{"compound": "the reaction dmpd* → CH3C(CH2)CHC(CH2)CH2* + H* on Ru(10-15)", "system": "dmpd: 2,4-dimethylpentadienyl", "method": "harmonic transition-state theory on optB88-vdW//rev-vdW-DF2", "remark": "the same calculation in rev-vdW-DF2 missed its lab check on barriers", "log10 kf(200 °C) in s⁻¹": 5.2, "log10 kf(300 °C) in s⁻¹": 6.5, "log10 kf(400 °C) in s⁻¹": 7.5, "log10 of the backward rate constant in site⁻¹ s⁻¹ at 300 °C and unit coverages": 5.5}
{"compound": "dissociation of adsorbed AlH3 into adsorbed AlH2 and H on Rh(111)", "method": "harmonic transition-state theory on RPBE//rev-vdW-DF2", "log10 kf(200 °C) in s⁻¹": 12.9, "log10 kf(300 °C) in s⁻¹": 13.0, "log10 kf(400 °C) in s⁻¹": 13.1, "base-10 logarithm of the reactive sticking coefficient at 300 °C": 0.0}